PBEsol gives Zr2Cu (space group No. 140) a resistivity at 300 K of 108 μΩ cm.